According to r²SCAN+U, Cu3TiTa3O11 [R-3c] has a magnetic moment of 0.00 μB per atom.